Calculated properties

crystal & symmetry & case & functional & remark & result \\
\hline
In$_5$AlN$_4$As$_2$ & P3m1 & neutral As vacancy (V$_{As}$) (next to 4 In), vs. pure elements, 36 atoms/cell & hybrid DFT (HSE06) & doubtful: it includes the strain energy of another functional's geometry & E$_f$ -0.82 eV \\
diamond cubic Si & - & Mo on a lattice site (Mo$_{Si}$), substituted fraction x = 1/54 & DFT (r2SCAN) & - & substitution energy 2.86 eV \\
BeCdSe$_2$ & Pmn2$_1$ & (100) face, thickness t = 5.8 Å & hybrid DFT (HSE06) & - & E$_{vac}$ − E$_{CBM}$ 3.41 eV \\
WSi & P4/nmm & Ge incorporated on the Si sublattice (Ge$_{Si}$), substituted fraction x = 1/16 & OFR2 & - & density of states within about 0.4 eV of the Fermi energy 0.284 states/eV per atom \\
NbSn2S6 & - & sheet & DFT (r2SCAN) & - & work function Φ 6.15 eV \\
VPd4Cu3 & Pmma & Nb substituting for V, 1 in 4 & SevenNet-l3i5 (machine-learned potential) & - & substitution energy -0.59 eV \\
In$_3$AsS$_3$ & Cm & - & hybrid DFT (HSE06) & - & mean atomic volume 28.4 Å3/atom \\
monoclinic FeAsO$_4$ & - & (001) face, thickness t = 11.0 Å & DFT (r2SCAN) & not the ground state & net spin moment 0.72 μB/atom \\